Ru(0001) (clean surface), reaction [C4H9S]* + RuCpEt(CO)2 → [C4H9S]Ru(C5H5)Et(CO)* + CO (RuCpEt(CO)2 = dicarbonyl(cyclopentadienyl)(ethyl)ruthenium) at a full inhibitor layer of butanethiol (bound by BuSH → C4H9S* + ½ H2; 5.7 per nm²), less one molecule per cell,, surface cell area 1.57 nm², p = 10 Pa by transition-state theory on rev-vdW-DF2//r²SCAN+rVV10 (remark: not checked against measurements; from a constrained structure, not a true saddle; the final products' energy is unknown; with estimated vibrations) -> log10(net TOF / s⁻¹) at 150 °C, without competing reactions -30.9, log10(net TOF / s⁻¹) at 250 °C, without competing reactions -25.6, log10(net TOF / s⁻¹) at 350 °C, without competing reactions -21.9
dissociation of the gas-phase dimer (CuCl)2 into two CuCl monomers by r²SCAN-D4//ωB97X-D3(BJ) (remark: not checked against measurements) -> dissociation energy at 0 K 2.38 eV
Si(001)-(2×1):Cl, reaction Ge2H6(g) + Cl* → GeH3* + GeH3Cl(g) (exchange with a surface group; the two bonds swap partners) at a surface Ge atom next to Ge, lateral cell area of 2.36 nm² by transition-state theory on rev-vdW-DF2//r²SCAN+rVV10 (remark: not checked against measurements) -> log10 of the gas-surface reaction rate in s⁻¹ per free site at a reactant gas pressure of 1 Torr and 400 °C -12.3, log10 of the gas-surface reaction rate in s⁻¹ per free site at a reactant gas pressure of 1 Torr and 600 °C -9.1, log10 of the gas-surface reaction rate in s⁻¹ per free site at a reactant gas pressure of 1 Torr and 800 °C -7.1, log10 of the gas-surface reaction rate in s⁻¹ per free site at a reactant gas pressure of 1 Torr and 1000 °C -5.7, log10[k(400 °C)/s⁻¹], starting from the adsorbed state -3.3
the gas-phase dissociation Ge(CH2SiMe3)Cl3⁻ → Ge(CH2SiMe3)Cl2 + Cl⁻ by ωB97M-V//ωB97X-D3(BJ) (remark: not checked against measurements) -> energy of dissociation at 0 K 1.71 eV
methyl-functionalized amorphous SiO2 (model of SiOCH) with 2.8 Si-CH3/nm² and 1.4 OH/nm², reaction O-H* + EtI → O-C2H5* + HI (EtI = iodoethane), surface cell area 1.45 nm², p = 10 Pa by transition-state theory on optB88-vdW//r²SCAN+rVV10 (remark: r2SCAN+rVV10 missed its lab check on sticking probabilities; one patch of a glass that a learned potential made; the slab may have a lower form) -> Arrhenius activation energy of the surface reaction starting from the adsorbed state at 250 °C 1.98 eV, decadic logarithm of the rate coefficient in s⁻¹ for reaction out of the adsorbed state at 250 °C -6.1, log k_b (base 10, backward reaction, s⁻¹) at 250 °C -1.5, log10 of the reactive uptake coefficient at 250 °C -16.7
Si segregated to the Σ11 (113)[1-10] symmetric tilt GB in face-centred cubic Al, segregant areal density 1.08 nm^-2 by DFT (r2SCAN) (remark: this method missed its lab check) -> segregation energy at the most favorable segregation site, referenced to the lowest-energy bulk Al site (negative means segregation is favorable) -0.16 eV
gas-phase reaction InHCl2 → InHCl + Cl by a collision-limit estimate on PBE0-D3(BJ) (remark: not checked against measurements) -> upper limit of log10 k∞ (k∞ in s⁻¹) at 200 °C -24.9, upper limit of log10 k∞ (k∞ in s⁻¹) at 300 °C -17.6, upper limit of log10 k∞ (k∞ in s⁻¹) at 400 °C -12.5
CH2OH(ads) → CH2(ads) + OH(ads) on TaSi2(10-12) with Si termination by optB88-vdW//rev-vdW-DF2 (remark: the same calculation in rev-vdW-DF2 missed its lab check) -> energy barrier for the surface reaction from the adsorbed initial state 0.75 eV
Si3N4(0001) (β phase, NH2: 6.0 nm⁻², NH: 6.0 nm⁻²), In atom (bonded to 3 C, and to N of the surface) of intact adsorbed InMe3, adsorption density 0.67 nm⁻² by r²SCAN+rVV10 -> d_min(In–C) 2.19 Å, maximum bond distance r_max(In–C) 2.20 Å, length of the In-N bond to the substrate 2.37 Å, height h above the top non-H atom of the adsorbate-free slab 2.3 Å
reaction CuCl* → Cu* + Cl* on Al-terminated θ-CuAl2(001) precovered with 21.9 Cu per nm², lateral cell area: 1.46 nm² by r²SCAN+rVV10//rev-vdW-DF2 (remark: the same calculation in rev-vdW-DF2 missed its lab check on clean surfaces' barriers; the layer has a lower arrangement that the search missed; the surface itself rearranges; the layer rearranges into a lower form than its reference; the layer is metastable; no saddle was found on the path; a reactant or product has no intact minimum; the top lies below the separated reactants or products) -> apparent barrier along the proposed path, referenced to the gas-phase reactant -4.08 eV
gaseous TaF4(OSiMe3), name: tetrafluoro(trimethylsiloxo)tantalum by binary-encounter-Bethe (BEB) theory on Hartree-Fock orbitals with an ωB97M-V threshold (remark: not checked against measurements; Hartree-Fock's electronic state may differ from DFT's) -> k_iz (Maxwellian, T_e = 2 eV) 1.5e-16 m³/s, k_iz (Maxwellian, T_e = 3 eV) 1.6e-15 m³/s, k_iz (Maxwellian, T_e = 5 eV) 1.4e-14 m³/s, k_iz (Maxwellian, T_e = 10 eV) 9.5e-14 m³/s
Al0.67Sc0.33N (wurtzite), O content 12.5% of anion sites, compensating cation vacancies 4.17% of cation sites, fully relaxed, one Al30Sc16N42O6 SQS, lowest unconstrained polarization switching pathway found for 48 f.u. by DFT-LDA (remark: not checked against measurements) -> transition-state energy for polarization switching, relative to the initial polar state 64.5 meV per formula unit
amorphous Ta2O5 with 4.7 OH per nm², inhibitor layer of (dimethylamino)trimethylsilane (bound by SiMe3(NMe2) + H* → SiC3H9* + C2H7N), 1.27 nm² cell by ωB97M-V//r²SCAN+rVV10 (remark: r2SCAN+rVV10 missed its lab check on layers' densities and losses; one patch of a glass that a learned potential made; the slab has a lower form) -> differential adsorption reaction energy per molecule, 0 → 0.8 molecules/nm² (negative = exothermic) -1.21 eV, differential adsorption reaction energy per molecule, 0.8 → 1.6 molecules/nm² (negative = exothermic) -1.19 eV, differential adsorption reaction energy per molecule, 1.6 → 2.4 molecules/nm² (negative = exothermic) -1.17 eV, differential adsorption reaction energy per molecule, 2.4 → 3.1 molecules/nm² (negative = exothermic) -1.18 eV, differential adsorption reaction energy per molecule, 3.1 → 3.9 molecules/nm² (negative = exothermic) -0.75 eV, differential adsorption reaction energy per molecule, 3.9 → 4.7 molecules/nm² (negative = exothermic) 1.61 eV
a-InGaZnO4 cooled at a rate of 3 × 10¹² K/s, In atom (bonded to 5 O and 1 H; to 6 O without the defect; 2.04 Å from the defect) at an O vacancy holding one H (charge +1; as H on metal; the missing O was bonded to 3 In; nearest metals In at 1.9 Å, In at 2.2 Å, In at 2.3 Å, Ga at 2.9 Å and Ga at 3.5 Å) by HSE06 on r²SCAN geometries (remark: such values missed their lab check, which had only other elements; a learned potential made the glass) -> indium-115 quadrupolar coupling C_Q 232 MHz
Si nitride Si-N bond cleavage by OH⁻ (Si(NH2)3-NH2 cluster, aqueous phase), 3 extra explicit H2O, [etchant] = 1 M, associative pathway by LC-ωPBE-D3(BJ)/SMD//B3LYP-D4 (remark: this method missed its lab check) -> relative Gibbs energy of the pre-reactive complex (25 °C, separated reactants as zero) 33.1 kJ/mol, Gibbs free energy of the first transition state (Si-O bond formation) relative to the separated reactants at 25 °C 77.3 kJ/mol, Gibbs energy change from the separated reactants to the first intermediate (adduct) at 25 °C 51.5 kJ/mol, Gibbs free energy of the second transition state (H transfer) relative to the separated reactants at 25 °C 47.4 kJ/mol, ΔG(IM2) relative to isolated reactants (adduct, T = 25 °C) 34.1 kJ/mol, Gibbs free energy change from the separated reactants to the product complex at 25 °C -29.6 kJ/mol
Mo(110) (clean surface), reaction MoOF4 → MoF4* + O* at a full inhibitor layer of butanethiol (bound by BuSH → C4H9S* + ½ H2; 5.9 per nm²), less one molecule per cell,, surface cell area 1.54 nm², p = 10 Pa by transition-state theory on r²SCAN+rVV10 (remark: not checked against measurements; from a constrained structure, not a true saddle; the adsorbed precursor is ionized, so this holds only at about one per cell; the inhibitors move aside, over an unknown barrier; the rate leaves out the wait in a deeper state, so may be far too fast; the top may be a constrained point on the way into the layer; with estimated vibrations) -> log10(net TOF / s⁻¹) at 250 °C, without competing reactions 4.2, log10(net TOF / s⁻¹) at 400 °C, without competing reactions 4.2, log10(net TOF / s⁻¹) at 550 °C, without competing reactions 4.1
wurtzite CdS in P63mc, H on S's site, with the pure elements as reservoirs by hybrid DFT (HSE06) (remark: not checked against measurements) -> formation energy (E_F = E_g/2) 2.23 eV, thermodynamically stable charge state at E_F = E_VBM + E_g/2 1 e, energy of formation for net charge +1 with the electron chemical potential at the VBM 1.11 eV
dissociative ionization of gas-phase MnOBr by electron impact to give MnBr⁺ + O + 2e⁻ by CCSD(T)//ωB97X-D3(BJ) (remark: not checked against measurements) -> thermochemical threshold at 0 K 11.74 eV
Si(001)-(2×1) slab with the remaining surface sites passivated by hydrogen, band of the scissor of SiH2 bonded to Ge and Si (one mode per cell) at the reacting site after the step Si2H6(g) → Si2H5* + H* (at the two atoms of one dimer (bare Si and bare Ge)), A_cell = 2.4 nm² by DFT (PBEsol) (remark: not checked against measurements; the product may have lower forms) -> IR band intensity per simulation cell (electric field along the surface normal) 7.9 km/mol
N2H4 adsorbate on an ε-TaN(10-11) slab with N termination by rev-vdW-DF2 (remark: this method missed its lab check on binding energies) -> G_ads (harmonic), 10 Pa, 200 °C -0.71 eV, G_ads (harmonic), 10 Pa, 300 °C -0.44 eV, G_ads (harmonic), 10 Pa, 400 °C -0.18 eV
amorphous 1:2:1 indium-gallium-zinc oxide, O atom (bonded to 1 Ga and 2 Zn at 1.87 to 1.94 Å), defect-free quenched configuration #4 by HSE06 on r²SCAN geometries (remark: such values missed their lab check; a learned potential made the glass) -> nuclear quadrupole coupling constant C_Q of ¹⁷O 3.34 MHz
Si-doped polar orthorhombic (Pca2_1) HfO2 with Si on 6.25% of the cation sites and uncompensated vacancies on 1.56% of the O sites, fully relaxed, one Hf30Si2O63 SQS, uniform switching through the tetragonal P4_2/nmc structure by HSE06 on r²SCAN+rVV10 geometries (remark: not checked against measurements; the tetragonal structure is distorted) -> transition-state energy for polarization switching, relative to the initial polar state 40.7 meV per formula unit
a single N adatom on bare TiN(100) by r²SCAN+rVV10 (remark: not checked against measurements; the program warned about an electronic state) -> E_ad, free-atom reference (negative for exothermic adsorption) -3.851 eV
gas-phase dissociative electron attachment e⁻ + SbCl2(NMe2) → SbCl(NMe2)⁻ + Cl by r²SCAN-D4//ωB97X-D3(BJ) (remark: not checked against measurements) -> thermochemical threshold at 0 K 2.08 eV